Relaxed structures from a DFT study of In on B's site at the As core of the 90° Shockley partial in BAs (F-43m)

They can include metastable forms and reference structures, such as a clean host or a free molecule. Learned potentials proposed many of the starting structures, and made any amorphous part.

The defect in the dipole's cell (As288B287In, charge -3, net moment 1 μB), relaxed in r2SCAN:
576
Lattice="16.5858 -16.6472 0.0114 18.557 16.6472 -0.0169 0 0 13.5337" pbc="T T T"
As 17.356 -14.209 0.029
B 19.26 -13.497 0.03
As 13.298 -11.445 0.017
As 19.162 -11.426 0.021
B 15.248 -10.737 0.022
B 21.074 -10.705 0.014
As 15.211 -8.653 0.017
As 21.039 -8.655 0.011
B 17.165 -7.964 0.016
As 17.179 -5.888 0.016
As 22.972 -5.933 0.003
B 24.911 -5.299 0.017
B 7.256 -5.166 0.009
B 13.265 -5.171 0.011
B 19.137 -5.202 0.013
As 24.931 -3.274 0.017
As 30.632 -3.189 0.014
As 7.192 -3.075 0.006
As 13.34 -3.085 0.012
As 19.213 -3.13 0.015
B 26.845 -2.601 0.017
B 3.224 -2.431 0.029
B 15.351 -2.413 0.014
B 21.174 -2.449 0.007
As 21.34 -0.374 0
As 32.366 -0.402 0.004
As 15.564 -0.339 0.028
B 1.023 0.35 0.048
B 17.545 0.349 0.014
As 17.778 2.423 0.014
As 6.502 2.491 0.01
As 12.062 2.558 0.026
B 19.764 3.114 0.01
B 13.996 3.183 0.011
As 25.829 5.115 -0.004
As 14.074 5.233 0.007
As 19.881 5.19 0.009
B 16.017 5.908 0.007
B 21.865 5.871 0.008
As 16.051 7.969 0.006
As 21.903 7.957 0.006
B 12.192 8.649 0.003
B 17.994 8.661 0.004
B 23.873 8.652 0.005
As 12.181 10.689 0.007
As 17.979 10.73 0.003
As 23.86 10.749 0.003
B 14.1 11.4 0
B 19.918 11.43 0.005
As 19.847 13.506 0.007
B 15.954 14.168 -0.001
As 3.012 -0.339 0.076
B 6.752 0.396 0.082
B 11.601 0.574 0.301
B 9.952 0.569 0.997
As 9.331 2.546 1.529
As 10.304 -3.004 1.593
B 7.368 5.973 1.645
As 14.439 -14.232 1.718
B 16.357 -13.509 1.72
As 16.247 -11.434 1.713
As 22.048 -11.394 1.696
B 12.285 -10.73 1.71
B 18.179 -10.733 1.711
As 18.14 -8.662 1.707
As 12.264 -8.639 1.701
As 23.935 -8.644 1.679
B 8.286 -7.957 1.708
B 20.077 -7.965 1.704
B 25.879 -7.996 1.695
B 14.228 -7.945 1.71
As 25.876 -5.969 1.7
As 14.238 -5.861 1.71
As 20.087 -5.904 1.705
As 8.288 -5.834 1.698
B 27.801 -5.284 1.71
B 16.215 -5.186 1.71
B 22.03 -5.23 1.697
B 10.28 -5.122 1.651
As 22.086 -3.17 1.701
As 27.801 -3.243 1.714
As 4.25 -3.104 1.722
As 16.292 -3.109 1.715
B 24.025 -2.525 1.702
B 29.695 -2.494 1.709
B 6.204 -2.363 1.734
B 12.384 -2.351 1.687
B 18.275 -2.425 1.711
As 24.11 -0.454 1.7
As 18.45 -0.35 1.718
As 29.431 -0.436 1.711
B 26.068 0.174 1.735
B 20.431 0.333 1.707
B 33.26 0.326 1.705
B 14.686 0.366 1.731
As 26.352 2.175 1.712
As 14.892 2.443 1.706
As 20.71 2.404 1.704
As 3.658 2.455 1.714
In 28.747 2.828 1.702
B 16.852 3.127 1.707
B 22.743 3.07 1.702
B 5.53 3.198 1.693
B 11.179 3.312 1.687
As 16.959 5.2 1.7
As 22.842 5.16 1.7
As 11.206 5.315 1.692
As 28.824 5.354 1.695
B 24.847 5.827 1.701
B 13.142 5.943 1.695
B 18.922 5.891 1.7
As 24.873 7.949 1.696
As 13.159 7.981 1.695
As 18.964 7.966 1.698
B 15.09 8.665 1.695
B 20.924 8.661 1.698
As 15.071 10.721 1.694
As 20.912 10.744 1.698
B 16.999 11.417 1.695
B 22.867 11.455 1.697
As 16.93 13.48 1.694
B 18.841 14.196 1.697
As 18.641 16.288 1.705
As 12.725 -0.281 1.771
B 3.984 0.375 1.778
As 6.046 -0.264 1.874
As 9.847 -0.234 3.031
B 9.405 -2.296 3.294
B 8.356 3.283 3.252
As 8.336 5.305 3.314
As 17.357 -14.208 3.416
B 13.477 -13.526 3.445
B 19.261 -13.491 3.413
As 13.3 -11.447 3.404
As 19.162 -11.425 3.403
B 15.25 -10.739 3.403
B 21.079 -10.717 3.395
As 15.213 -8.656 3.4
As 21.042 -8.661 3.393
As 9.263 -8.647 3.423
B 17.167 -7.965 3.4
B 22.972 -7.975 3.378
B 11.252 -7.945 3.392
As 17.181 -5.89 3.399
As 22.973 -5.934 3.387
As 11.258 -5.829 3.374
B 24.913 -5.302 3.384
B 13.253 -5.155 3.403
B 19.139 -5.202 3.398
B 7.308 -5.106 3.401
As 24.928 -3.277 3.388
As 30.641 -3.19 3.397
As 13.307 -3.06 3.413
As 19.217 -3.13 3.4
As 7.299 -2.971 3.397
B 26.844 -2.603 3.422
B 21.176 -2.45 3.398
B 3.206 -2.435 3.407
B 15.334 -2.406 3.412
As 21.335 -0.375 3.405
As 32.384 -0.401 3.412
As 2.987 -0.341 3.424
B 30.44 0.225 3.408
B 23.293 0.269 3.419
B 1.015 0.35 3.407
B 11.788 0.399 3.446
B 17.534 0.351 3.427
As 23.638 2.346 3.45
As 17.779 2.425 3.402
As 12.025 2.486 3.374
As 6.479 2.56 3.399
B 13.972 3.146 3.393
B 19.767 3.115 3.398
As 25.83 5.113 3.409
As 14.062 5.213 3.387
As 19.884 5.193 3.392
B 16.01 5.895 3.39
B 21.87 5.877 3.391
B 27.826 5.899 3.415
B 10.255 5.976 3.376
As 10.255 7.999 3.383
As 16.046 7.961 3.387
As 21.911 7.968 3.388
B 12.195 8.655 3.385
B 17.99 8.655 3.39
B 23.888 8.67 3.387
As 12.186 10.692 3.386
As 17.975 10.725 3.388
As 23.887 10.783 3.385
B 14.105 11.4 3.39
B 19.912 11.426 3.388
As 19.837 13.501 3.389
B 15.963 14.168 3.392
As 26.64 -0.601 3.546
As 15.536 -0.331 3.452
B 25.699 2.975 3.468
As 30.195 2.27 3.619
B 6.935 0.565 3.7
B 8.576 0.562 4.407
As 9.195 2.527 4.929
As 10.291 -3.003 5.045
As 24.3 -0.532 5.015
B 7.376 5.96 5.031
As 14.479 -14.221 5.127
B 16.385 -13.504 5.124
As 16.252 -11.431 5.1
As 22.045 -11.386 5.094
B 12.291 -10.752 5.093
B 18.183 -10.73 5.096
As 12.256 -8.656 5.082
As 18.142 -8.66 5.092
As 23.939 -8.647 5.065
B 14.224 -7.959 5.09
B 20.079 -7.966 5.086
B 25.875 -7.981 5.081
B 8.28 -7.943 5.104
As 25.871 -5.952 5.086
As 14.238 -5.873 5.088
As 20.09 -5.905 5.088
As 8.285 -5.832 5.096
B 27.808 -5.303 5.092
B 16.217 -5.193 5.091
B 22.032 -5.231 5.081
B 10.273 -5.122 5.072
As 27.795 -3.276 5.099
As 22.094 -3.177 5.085
As 4.23 -3.123 5.09
As 16.299 -3.116 5.094
B 24.033 -2.55 5.077
B 29.667 -2.522 5.092
B 6.162 -2.367 5.087
B 18.283 -2.427 5.093
B 12.335 -2.345 5.126
As 18.473 -0.352 5.105
As 29.526 -0.44 5.081
B 20.442 0.338 5.097
B 27.548 0.277 5.138
B 33.297 0.335 5.098
B 3.86 0.371 5.13
As 26.991 2.318 5.098
As 14.876 2.443 5.096
As 20.695 2.411 5.101
As 3.654 2.461 5.096
B 16.847 3.123 5.091
B 22.697 3.088 5.109
B 28.996 3.062 5.147
B 5.534 3.217 5.095
B 11.13 3.183 5.061
As 11.178 5.242 5.062
As 16.957 5.198 5.085
As 22.834 5.172 5.088
As 28.891 5.161 5.078
B 24.841 5.847 5.085
B 13.121 5.909 5.075
B 18.922 5.887 5.085
As 13.147 7.959 5.074
As 18.963 7.963 5.082
As 24.869 7.96 5.082
B 15.085 8.648 5.077
B 20.922 8.655 5.081
As 15.073 10.704 5.075
As 20.907 10.737 5.079
B 16.999 11.414 5.082
B 22.859 11.442 5.077
As 16.935 13.483 5.083
B 18.851 14.196 5.086
As 18.677 16.291 5.1
As 5.809 -0.284 5.178
As 12.49 -0.256 5.248
B 14.566 0.374 5.155
As 8.681 -0.263 6.409
B 9.137 -2.325 6.669
B 23.4 0.286 6.737
B 8.354 3.263 6.662
As 8.327 5.29 6.718
As 17.372 -14.206 6.81
B 19.272 -13.493 6.804
As 13.297 -11.452 6.788
As 19.168 -11.422 6.789
B 15.249 -10.741 6.79
B 21.079 -10.699 6.782
As 9.281 -8.683 6.782
As 15.208 -8.658 6.785
As 21.046 -8.647 6.778
B 11.257 -7.966 6.771
B 17.165 -7.964 6.784
B 22.978 -7.962 6.76
As 11.271 -5.857 6.754
As 17.181 -5.888 6.784
As 22.986 -5.917 6.77
B 24.926 -5.268 6.781
B 7.255 -5.161 6.783
B 13.262 -5.175 6.779
B 19.142 -5.199 6.781
As 24.959 -3.227 6.781
As 30.641 -3.214 6.772
As 7.192 -3.072 6.776
As 13.339 -3.087 6.782
As 19.224 -3.126 6.784
B 26.891 -2.599 6.801
B 3.224 -2.43 6.799
B 15.35 -2.414 6.784
B 21.192 -2.444 6.776
As 21.396 -0.371 6.764
As 32.356 -0.374 6.778
As 3.018 -0.338 6.849
As 15.565 -0.339 6.8
B 17.548 0.349 6.789
B 30.392 0.278 6.784
B 1.032 0.352 6.825
B 6.753 0.397 6.849
As 17.776 2.423 6.787
As 23.723 2.351 6.753
As 29.999 2.358 6.823
As 6.504 2.492 6.776
As 12.061 2.558 6.793
B 25.824 2.993 6.756
B 19.761 3.113 6.789
B 31.956 3.115 6.786
B 13.993 3.184 6.778
As 25.848 5.114 6.758
As 14.073 5.234 6.773
As 19.881 5.19 6.78
B 27.845 5.833 6.764
B 16.016 5.909 6.774
B 21.867 5.872 6.781
B 10.252 5.955 6.751
As 10.253 7.986 6.755
As 16.05 7.969 6.772
As 21.902 7.958 6.776
B 12.195 8.641 6.766
B 17.993 8.661 6.773
B 23.873 8.651 6.775
As 12.185 10.676 6.77
As 17.978 10.73 6.773
As 23.86 10.749 6.772
B 14.107 11.382 6.763
B 19.918 11.431 6.773
As 19.847 13.506 6.778
B 15.946 14.18 6.767
As 27.065 -0.59 6.91
B 11.6 0.574 7.068
B 9.951 0.57 7.763
As 9.33 2.546 8.296
As 23.936 -8.643 8.446
B 10.28 -5.124 8.418
As 10.303 -3.005 8.36
As 29.441 -0.523 8.414
B 7.37 5.974 8.412
As 14.432 -14.222 8.486
B 16.358 -13.504 8.488
As 16.251 -11.431 8.48
As 22.051 -11.392 8.463
B 12.263 -10.79 8.476
B 18.184 -10.729 8.478
As 12.239 -8.677 8.468
As 18.144 -8.657 8.474
B 8.292 -7.967 8.474
B 14.214 -7.97 8.477
B 20.083 -7.958 8.471
B 25.877 -7.995 8.46
As 25.874 -5.968 8.466
As 14.23 -5.875 8.477
As 20.099 -5.893 8.471
As 8.29 -5.838 8.465
B 27.808 -5.321 8.48
B 16.212 -5.193 8.477
B 22.046 -5.212 8.464
As 27.809 -3.3 8.493
As 4.251 -3.104 8.49
As 16.293 -3.113 8.482
As 22.119 -3.145 8.469
B 29.701 -2.554 8.465
B 24.072 -2.487 8.472
B 6.204 -2.359 8.501
B 12.383 -2.352 8.454
B 18.281 -2.426 8.477
As 18.471 -0.352 8.483
As 24.233 -0.401 8.466
As 12.723 -0.281 8.538
B 20.471 0.333 8.472
B 26.218 0.273 8.518
B 33.254 0.337 8.475
B 3.991 0.376 8.547
B 14.683 0.367 8.498
As 26.744 2.297 8.484
As 14.887 2.444 8.472
As 20.73 2.404 8.47
As 3.671 2.457 8.481
B 28.884 2.963 8.467
B 16.844 3.129 8.473
B 22.774 3.066 8.469
B 5.538 3.2 8.46
B 11.178 3.312 8.453
As 28.834 5.105 8.461
As 16.957 5.201 8.467
As 22.855 5.157 8.466
As 11.205 5.315 8.458
B 24.862 5.823 8.468
B 13.142 5.942 8.462
B 18.92 5.893 8.467
As 24.878 7.946 8.462
As 13.159 7.978 8.462
As 18.962 7.967 8.465
B 15.091 8.662 8.463
B 20.922 8.662 8.465
As 15.072 10.715 8.463
As 20.911 10.745 8.465
B 16.996 11.421 8.463
B 22.866 11.455 8.464
As 16.921 13.49 8.462
B 18.837 14.198 8.466
As 18.637 16.291 8.476
As 6.049 -0.262 8.642
As 9.846 -0.234 9.797
B 8.358 3.283 10.02
B 22.974 -7.971 10.144
As 11.257 -5.835 10.138
B 9.404 -2.295 10.06
B 30.325 0.28 10.131
As 29.986 2.36 10.112
As 12.023 2.486 10.141
B 31.949 3.11 10.148
As 8.336 5.304 10.081
B 10.254 5.975 10.142
As 10.254 7.998 10.149
As 23.888 10.782 10.15
As 17.371 -14.206 10.171
B 19.271 -13.489 10.173
As 13.295 -11.457 10.167
As 19.166 -11.423 10.169
B 15.247 -10.744 10.168
B 21.081 -10.714 10.161
As 9.28 -8.684 10.163
As 15.209 -8.662 10.166
As 21.045 -8.658 10.159
B 11.251 -7.955 10.154
B 17.165 -7.967 10.165
As 17.183 -5.891 10.165
As 22.978 -5.929 10.154
B 24.916 -5.292 10.152
B 13.251 -5.159 10.168
B 19.143 -5.199 10.163
B 7.307 -5.102 10.162
As 24.946 -3.262 10.16
As 30.636 -3.203 10.169
As 13.306 -3.063 10.178
As 19.227 -3.126 10.164
As 7.299 -2.969 10.16
B 26.864 -2.603 10.176
B 3.205 -2.434 10.173
B 15.333 -2.407 10.176
B 21.192 -2.442 10.162
As 21.384 -0.37 10.175
As 32.324 -0.374 10.156
As 2.989 -0.341 10.189
As 15.537 -0.332 10.213
B 23.368 0.282 10.191
B 1.017 0.352 10.171
B 11.786 0.399 10.212
B 17.536 0.351 10.185
As 23.714 2.347 10.186
As 17.777 2.425 10.161
As 6.482 2.561 10.167
B 25.821 2.994 10.201
B 13.97 3.147 10.161
B 19.763 3.114 10.152
As 25.846 5.113 10.18
As 14.061 5.213 10.155
As 19.884 5.192 10.154
B 27.845 5.832 10.159
B 16.008 5.897 10.158
B 21.872 5.877 10.152
As 16.044 7.962 10.156
As 21.911 7.968 10.152
B 12.196 8.646 10.156
B 17.989 8.656 10.156
B 23.888 8.669 10.15
As 12.186 10.678 10.161
As 17.973 10.727 10.154
B 14.104 11.39 10.159
B 19.911 11.427 10.155
As 19.835 13.502 10.154
B 15.943 14.183 10.156
As 26.7 -0.586 10.277
B 6.936 0.565 10.467
B 8.577 0.562 11.175
As 9.195 2.527 11.698
As 14.473 -14.221 11.845
As 12.256 -8.656 11.847
As 23.938 -8.65 11.831
B 25.874 -7.984 11.847
B 8.279 -7.943 11.842
As 8.285 -5.832 11.845
B 22.03 -5.231 11.848
B 10.273 -5.122 11.833
As 10.291 -3.003 11.81
As 29.485 -0.444 11.846
B 20.439 0.338 11.847
As 20.694 2.411 11.842
B 22.696 3.088 11.83
B 28.992 3.066 11.792
B 11.13 3.183 11.829
As 11.178 5.243 11.83
As 16.957 5.198 11.85
As 22.834 5.171 11.845
As 28.89 5.164 11.847
B 24.84 5.848 11.849
B 13.121 5.909 11.845
B 18.922 5.887 11.848
B 7.375 5.959 11.798
As 13.147 7.959 11.846
As 18.963 7.963 11.846
As 24.868 7.96 11.843
B 15.084 8.65 11.847
B 20.922 8.654 11.846
As 15.07 10.708 11.848
As 20.907 10.736 11.844
B 16.996 11.417 11.844
B 22.859 11.442 11.842
As 16.93 13.485 11.844
B 18.847 14.197 11.848
B 16.381 -13.506 11.851
As 16.25 -11.433 11.861
As 22.045 -11.387 11.861
B 12.29 -10.752 11.855
B 18.182 -10.731 11.861
As 18.14 -8.661 11.857
B 14.224 -7.96 11.855
B 20.078 -7.967 11.852
As 25.867 -5.957 11.852
As 14.238 -5.873 11.853
As 20.089 -5.905 11.853
B 27.803 -5.303 11.86
B 16.217 -5.193 11.855
As 27.785 -3.276 11.866
As 22.093 -3.176 11.853
As 4.23 -3.123 11.856
As 16.299 -3.116 11.857
B 24.034 -2.558 11.856
B 29.654 -2.52 11.85
B 6.163 -2.367 11.852
B 18.282 -2.427 11.854
B 12.335 -2.345 11.891
As 24.305 -0.536 11.874
As 18.471 -0.352 11.859
As 5.809 -0.284 11.944
B 27.538 0.285 11.887
B 33.273 0.334 11.851
B 3.861 0.371 11.895
B 14.566 0.373 11.918
As 26.991 2.323 11.869
As 14.876 2.442 11.861
As 3.654 2.46 11.861
B 16.847 3.123 11.854
B 5.533 3.216 11.862
As 18.664 16.29 11.851
As 12.491 -0.256 12.013
As 8.681 -0.263 13.177
As 30.191 2.27 13.317
B 9.137 -2.326 13.435
B 8.353 3.263 13.431
B 13.473 -13.525 13.524
As 9.265 -8.646 13.523
B 11.257 -7.956 13.533
B 22.97 -7.973 13.527
As 11.272 -5.851 13.518
As 26.627 -0.594 13.474
B 30.419 0.222 13.52
B 23.308 0.27 13.504
As 23.64 2.345 13.488
B 25.698 2.977 13.484
As 8.327 5.29 13.485
B 27.824 5.901 13.509
B 10.252 5.955 13.518
As 10.253 7.986 13.523
